{"compound": "monoclinic ZrO₂", "system": "V_{O}-Hᵢ associate, charge -2, spin 1/2, on the O site with 4 Zr at a mean 2.21 Å, about C1 symmetry, nucleus: Zr with 1 H at 2.07 Å and 6 O at 2.07 to 2.31 Å, 3.27 Å from the atom with the most spin", "method": "DD-PBE0 on HSE06 geometries", "remark": "hardly checked against measurements for such a metal; much of the isotropic part may be the PAW potential's error; the isotropic part is numerically unsure by about 3 MHz; the orbital term is left out, and may be large; the isotropic part lacks core polarization", "⁹¹Zr isotropic hyperfine coupling constant [MHz]": 2.29}